Formula; Case; Theory; Remark; ¹⁷O Fermi contact term [MHz]; Smallest-magnitude principal component of the oxygen-17 hyperfine interaction [MHz]; ¹⁷O hyperfine coupling Ayy (intermediate-magnitude principal value) [MHz]; Principal ¹⁷O hyperfine coupling constant of largest magnitude [MHz]
underdense amorphous InGaZnO4 of density 4.75 g/cm³; "O atom (neighbours Ga at 1.91 Å (which has 4 O), Zn at 2.02 Å (4 O), In at 2.18 Å (4 O), In at 2.21 Å (5 O); 3.13 Å from the defect) at an O vacancy with one H 3.1 Å away (charge 0; as H on metal; the missing O was bonded to 1 In, 1 Ga and 1 Zn; the metals nearest to the vacant site are In at 1.7 Å, Zn at 2.2 Å, Zn at 3.2 Å, In at 3.4 Å and Ga at 3.4 Å)"; LAK on r²SCAN geometries; "not checked against measurements; a learned potential made the glass; this form is never the stable one in HSE06"; -65.3; -54.5; -54.9; -86.6